DFT results

| Compound | Case | Functional | Remark | Forward barrier from the adsorbed state [eV] | ΔE‡ measured from the separated reactants [eV] | Activation energy of the reverse reaction starting from the adsorbed products [eV] |
|---|---|---|---|---|---|---|
| single-silanol-terminated (101) surface of α-cristobalite SiO2 with a hydroxyl density of 4.9 nm⁻² | etch step (*O)SiF(CH3)2 + HCl(g) → *OH + SiClF(CH3)2(g) (HCl breaking the last Si-O back bond), 1.63 nm² cell | HSE06-D3(BJ)//r²SCAN+rVV10 with a ωB97M-V cluster correction | r2SCAN+rVV10 missed its lab check on barriers | 1.25 | 0.86 | 0.85 |